Calculated properties

compound; space group; functional; result
SnRb₂Te₃O₁₂; R3̄m, rhombohedral; r2SCAN; electron effective mass 0.32 m_e
CoWV₆; Pm3̄, cubic; r2SCAN; "unscreened plasma energy of free electrons 3.78 eV; lowest plasmon 11.49 eV; plasmonic quality −ε1/ε2 at 633 nm 0.28; sunlight absorbed by an opaque piece 33 %; daylight through a 10 nm film 13 %; mean interband ε2 from 800 to 2500 nm 65"
3R-molybdenum(IV) telluride; -; r2SCAN+rVV10; "electron density of states mass 2.2 m_e; effective density of conduction states at 300 K 8.1e+19 per cm³; distance to the next conduction band 0.62 eV; hole mass 1.4 m_e; hole density of states mass 1.4 m_e; effective density of valence states at 300 K 4.3e+19 per cm³"
Al₅Cu₄Pd; P4/mmm, tetragonal; r2SCAN; formation energy -0.33 eV/atom